{"formula": "KNpO4", "sg": "Cmmm", "xc": "r²SCAN", "volume [Å³/atom]": 17.7}